Simulation summary

formula, space group, case, method, remark, result
Rb2TeBrCl5, Cm, -, SevenNet-l3i5 (machine-learned potential), -, Hill shear modulus 1.75 GPa; E_VRH 4.89 GPa; largest normal-mode wavenumber at the simulation cell's Brillouin-zone center 259.8 cm^-1; enthalpy of mixing ΔH_mix from the I4/m end members Rb₂TeBr₆ and Rb₂TeCl₆ 0.849 meV/atom; Poisson's ratio (Voigt–Reuss–Hill average) 0.393; longitudinal wave velocity of the polycrystalline aggregate 1.819 km/s
AsGaTe₂, R-3m, -, DFT-PBEsol, -, DOS within ~0.2 eV of EF 0.196 states/eV per atom; average Fermi velocity 5.399 10⁵ m/s; Hill shear modulus 34.28 GPa; E_VRH 83.32 GPa; elastic tensor component C11 93.97 GPa; elastic tensor component C12 18.38 GPa
Ba2AgAuO4, C2/m, -, MACE-MPA-0 (machine-learned potential), -, E_f -1.51 eV atom⁻¹
PdS₂Ta, P-6m2, -, DFT (r2SCAN), -, DOS within ~0.2 eV of EF 0.548 states/eV per atom; average Fermi velocity 3.494 10⁵ m/s; orientationally averaged unscreened plasma frequency 3.365 eV; in-plane Drude plasma frequency 3.432 eV; Drude ħω_p (c-axis component) 3.227 eV; orientationally averaged ρλ figure of merit 17.49 10⁻¹⁶ Ω m²
Ga₂GeRb₂Si, P-6m2, ε_biax = +1% in the (0001) plane, MACE-MPA-0 (machine-learned potential), -, V/N 30.4 Å^3/atom
CaF₄Sr, P4/mmm, -, BEEF-vdW, -, enthalpy of mixing ΔH_mix from the Fm-3m end members CaF₂ and SrF₂ 14.20 meV/atom
Pt₃SSeTe₄, R3, -, HSE06+D3(BJ), -, DOS within ~0.4 eV of EF 0.261 states/eV per atom; enthalpy of mixing ΔH_mix from the R3 end members Pt₃SSe₅ and Pt₃STe₅ 6.374 meV/atom
NbPd₈Pt₂Ta, C2/m, -, r2SCAN+rVV10, -, E_f -0.44 eV atom⁻¹
AgCu2Al, I4/mmm, -, DFT-PBEsol, -, E_f -0.11 eV atom⁻¹
InN₄ScY₂, Pmmm, -, r2SCAN+SOC, -, conduction-band effective mass 0.26 m_0
MoAu5, Cmmm, -, EAM (force field), not the ground state, K0 157 GPa
S₂Ti, P4₂/mnm, 2 GPa, DFT (LDA), -, lowest ω_opt(Γ) (< 0 if imaginary) 40.07 cm^-1